{"compound": "Co2Cu3", "space_group": "R-3m", "system": "-3% biaxial strain in the (0001) plane", "method": "DFT-LDA", "net magnetization [μB/atom]": 0.51}
{"compound": "tetragonal NbO₂F (niobium dioxyfluoride)", "space_group": "P4/mmm", "method": "r2SCAN meta-GGA", "mean atomic volume [A^3/atom]": 15.2}